compound & system & theory & result \\
\hline
aqueous species Pb(CH$_{2}$N$_{5}$)(H$_{2}$O)$_{4}$⁺ & roughly square pyramidal, singlet, ligand bound by 1 ring N; ligand, in any protonation state: 5-aminotetrazolate & ωB97M-V/SMD//B3LYP-D4 with no outer waters & Pb partial atomic charge (IAO) 1.30 e; intrinsic atomic orbital charge on the 5-aminotetrazolate ligand -0.63 e; mean IAO partial charge on the H₂O ligands 0.08 e; max q$_{IAO}$(H) 0.426 e \\
aqueous [Pb(HO2)3]⁻ & distorted trigonal pyramidal, singlet, ligand bound by 3 O, protonated at O ×3; ligand, in any protonation state: peroxide & ωB97M-V/SMD//B3LYP-D4 with no outer waters & Pb partial atomic charge (IAO) 1.23 e; average IAO charge per HO$_{2}$ ligand -0.74 e; max q$_{IAO}$(H) 0.368 e \\